Q: What does r2SCAN+rVV10//rev-vdW-DF2 give for the reaction CH3CH(CH3)OH* → CH3CH(CH3)O* + H* on Ru(0001) (remark: not checked against measurements)?
A: The reaction energy relative to isolated adsorbed species, without coadsorbate interactions is -0.89 eV.

Q: What does optB88-vdW//r2SCAN+rVV10 give for the reaction MoCp2H2 → MoH(C5H5)2* + H* (MoCp2H2 = bis(cyclopentadienyl)dihydridomolybdenum) at a full inhibitor layer of (dimethylamino)trimethylsilane (bound by SiMe3(NMe2) → SiC5H14N* + ½ H2; 2.0 per nm²), less one molecule per cell, on bare Mo(110) slab (supercell area of 1.54 nm²) (remark: not checked against measurements)?
A: The ΔE, separated reactants → adsorbed products is -3.11 eV.